formula & space group & case & theory & remark & result \\
\hline
Co$_3$P$_5$Tb$_2$ & #72 & - & PBE & - & unit-cell edge length a 9.199 angstrom; b-axis lattice constant 10.69 angstrom; length of lattice vector c 5.878 angstrom \\
Sb$_4$SrTaZn$_4$ & #10 & - & MACE-MPA-0 (machine-learned potential) & - & bulk elastic modulus 62 GPa \\
ordered W$_{0.5}$Mo$_{0.5}$SSe & #187 & - & PBE+D3(BJ) & doubtful & static dielectric constant ε$_0$ 13.3 \\
CrN & I4/mmm & - & SCAN & - & net magnetization 0.00 μB per atom \\
ordered Ga$_{0.5}$Al$_{0.5}$P & #156 & pressurized to 0.5 GPa & GFN1-xTB (tight binding) & - & volume 21.8 Å^3/atom \\
Fe3Sn & P63/mmc & spins ferromagnetic & BLYP & - & ΔH$_f$ 0.14 eV per atom \\
Bi$_2$S$_6$Sn & #146 & +2% isotropic strain within the (0001) plane & PBE+D3(BJ) & - & lattice strain Δd/d$_0$ of the (0001) planes -1.251 % \\
Y3Sc4GaN8 & Pm & - & PW91 & doubtful: it includes the strain energy of another functional's geometry & ΔH$_f$ -1.59 eV per atom \\